First-principles data

Compound; Symmetry; Case; Method; Remark; Result
W; Im-3m, No. 229; substitutional La atom, 1 out of 32; BEEF-vdW; -; substitution energy 4.24 eV
TaAg3; P4/mmm; -; RPA@r2SCAN; doubtful: the cell and its end members may not have kept one structure; energy of mixing from Ta and Ag in the Im-3m structure 373.4 meV/atom